Tl3Se2F (#15) / r²SCAN+rVV10 / average Bader volume per Tl atom: 26.0 Å^3 / average Bader volume per Se atom: 30.9 Å^3 / average Bader volume per F atom: 13.5 Å^3
K2Mg2Nb4O13 (#12) / r²SCAN / average Bader volume per K atom: 19.2 Å^3 / average Bader volume per Mg atom: 4.7 Å^3 / average Bader volume per Nb atom: 9.5 Å^3 / average Bader volume per O atom: 15.4 Å^3
Co3Ni4Pt4 (#71) / r²SCAN / average Bader volume per Co atom: 10.0 Å^3 / average Bader volume per Ni atom: 10.4 Å^3 / average Bader volume per Pt atom: 16.6 Å^3
C12H8O4 (#15) / r²SCAN+rVV10 / average Bader volume per C atom: 9.5 Å^3 / average Bader volume per H atom: 5.1 Å^3 / average Bader volume per O atom: 15.6 Å^3
HfAuZn (#187) / r²SCAN / average Bader volume per Hf atom: 14.6 Å^3 / average Bader volume per Au atom: 22.6 Å^3 / average Bader volume per Zn atom: 15.0 Å^3
La6C2NSe3 (C2/m) / r²SCAN / average Bader volume per La atom: 22.0 Å^3 / average Bader volume per C atom: 21.9 Å^3 / average Bader volume per N atom: 19.1 Å^3 / average Bader volume per Se atom: 31.9 Å^3
Mg2Ag4In3 (#166) / r²SCAN / average Bader volume per Mg atom: 6.8 Å^3 / average Bader volume per Ag atom: 24.3 Å^3 / average Bader volume per In atom: 23.8 Å^3
Cu2PdF6 (C2/c) / r²SCAN+U / average Bader volume per Cu atom: 11.6 Å^3 / average Bader volume per Pd atom: 16.7 Å^3 / average Bader volume per F atom: 14.2 Å^3
Bi4InTe7 (#164) / r²SCAN+rVV10 / average Bader volume per Bi atom: 27.4 Å^3 / average Bader volume per In atom: 22.7 Å^3 / average Bader volume per Te atom: 39.5 Å^3
C5H12MgN2O9 (#2) / r²SCAN+rVV10 / average Bader volume per N atom: 13.1 Å^3 / average Bader volume per H atom: 2.2 Å^3 / average Bader volume per Mg atom: 4.6 Å^3 / average Bader volume per C atom: 6.6 Å^3 / average Bader volume per O atom: 17.2 Å^3
ZrRhGa (Pnma) / r²SCAN / average Bader volume per Zr atom: 14.5 Å^3 / average Bader volume per Rh atom: 20.9 Å^3 / average Bader volume per Ga atom: 15.5 Å^3
Ir2AuB2 (#139) / r²SCAN / average Bader volume per Ir atom: 16.3 Å^3 / average Bader volume per Au atom: 17.7 Å^3 / average Bader volume per B atom: 5.3 Å^3